elemental silicon, iridium substitutional, charge 0, spin 1/2, about C3v symmetry, nucleus: Si with 1 Ir at 2.31 Å and 3 Si at 2.35 to 2.39 Å, 2.31 Å from the atom with the most spin, mean of 3 alike
functional: PBEsol on HSE06 geometries
site spin magnetisation (Voronoi-cell integration): 0.040 electrons